DFT results

crystal	symmetry	method	states at the Fermi level [per eV per atom]
CuAu6Ge	I4/mmm	r²SCAN	0.29